Si₄₀C₄₄H₆₀ model of a-SiC:H at 42 at% H, reaction Si-C + CH3OH → Si-OCH3 + H-C of one molecule with one Si-C bond, at one 1.89 Å bond picked for a low product, with the attacked Si bonded to 4 C, and the leaving C to 1 H and 3 Si at angles of 84°, 113° and 116° to the bond, in the product; r2SCAN+rVV10 (remark: the glass is a bond-switching model); Si(attacked)–C(leaving) distance 3.32 Å; Si–O_mol distance at the attacked Si 1.67 Å; O(molecule)–H(transferred) distance 2.61 Å; leaving C–transferred H separation 1.09 Å